{"compound": "Si", "space_group": "Fd-3m, no. 227", "system": "Au_Si at the 30° Shockley partial, Burgers vector 1/6⟨112⟩, line along ⟨110⟩, glide plane (111), core structure: glide set, with its core atoms paired along the line, one defect per 15.4 Å of line", "method": "HSE06 on r2SCAN geometries", "remark": "the same calculation in r2SCAN missed its lab check", "dislocation binding energy of the defect with charge 0, positive if attractive [eV]": 1.38, "dislocation binding energy of the defect with charge -1, positive if attractive [eV]": 1.61}